Compound & Case & Functional & Remark & log10 of the forward rate constant (s⁻¹) from the ZPE-corrected barrier at 125 °C & log10 of the forward rate constant (s⁻¹) from the ZPE-corrected barrier at 400 °C & log10 of the backward rate constant in s⁻¹, including ZPE correction, at 125 °C & log10 of the backward rate constant in s⁻¹, including ZPE correction, at 400 °C \\
\hline
N dangling bond (backed by two Si) near the interface of Si3N4 on GaN(1-100) & 3.1 Å into the amorphous Si3N4 from interface 1, total charge 0, reaction: N• + H2 → N-H + H & LC-ωPBE + transition-state theory with a kT/h prefactor & one path at one site in one model; not checked against measurements & 9.9 & 11.4 & 1.0 & 6.1 \\